Calculated properties

At the r2SCAN level, Li3PrAs2 [P-3m1] (remark: 4f levels left out) shows an energy above hull of 0.0 meV/atom and a density of 4.59 g/cm³.
According to r²SCAN+rVV10, BaSb$_2$ [P2$_1$/m] (remark: metallic, and in good metals electrons carry most of the heat) has a bulk over shear modulus of 1.84, a longitudinal sound speed of 3.14 km/s, a transverse sound speed of 1.76 km/s, a mean sound speed of 1.96 km/s, a Debye temperature of 178 K and a minimum lattice thermal conductivity of 0.34 W/(m K).
At the r²SCAN shifted to the HSE06 gap level, RaOHBr [Pnma] shows an onset of direct absorption at 1 per μm of 5.35 eV, a computed onset above band gap of 0.07 eV, an onset of direct absorption at 10 per μm of 6.40 eV, a direct absorption at 589 nm of 0.00 per μm and an efficiency of an ideal solar cell 0.5 μm thick by direct absorption of 0.0 %.
According to r²SCAN shifted to the HSE06 gap, YZnF5 [C2/c] has an onset of direct absorption at 1 per μm of 8.76 eV, a computed onset above band gap of 1.05 eV, an onset of direct absorption at 10 per μm of 9.66 eV, a direct absorption at 589 nm of 0.00 per μm and an efficiency of an ideal solar cell 0.5 μm thick by direct absorption of 0.0 %.
According to r2SCAN, AgTaO3 [R3c] has a mean electron mass of 0.51 electron masses.
At the r2SCAN level, RhHf2N2 [I4/mmm] shows a permittivity at 633 nm (ε1) of 4.8 and a permittivity at 633 nm (ε2) of 4.3.
According to r2SCAN, Ag$_2$NiMg$_3$ [P4/mmm] has a field gradient Vzz (Ni) of -1.24 ×10²¹ V/m², a field gradient's asymmetry (Ni) of 0.00, a quadrupole coupling size (Ni) of 4.87 MHz and a highest NQR line (Ni) of 2.44 MHz.
At the r2SCAN level, Mg5Rh2Pd [Pbam] shows a mean Bader charge (Mg) of 1.52 e, a mean Bader charge (Rh) of -2.69 e and a mean Bader charge (Pd) of -2.23 e.
According to r2SCAN, Fe3Rh12Zn [P4/mmm] has a states at the Fermi level of 0.81 per eV per atom.
According to r²SCAN+rVV10, CdAgNa$_2$Cl$_5$ [Cmc2$_1$] has a mean Bader basin volume (Na) of 9.9 Å³, a mean Bader basin volume (Ag) of 22.1 Å³, a mean Bader basin volume (Cd) of 15.7 Å³ and a mean Bader basin volume (Cl) of 30.9 Å³.
At the HSE06 level, La2CrN4 [Pnma] shows a computed band gap of 2.45 eV.
At the r2SCAN level, Co3Ni4Rh [C2/m] shows an elastic constant (C44) of 103 GPa, an elastic constant (C55) of 85.7 GPa, an elastic constant (C66) of 76.7 GPa, an elastic constant (C15) of 27.4 GPa, an elastic constant (C25) of -7.6 GPa and an elastic constant (C35) of -29.6 GPa.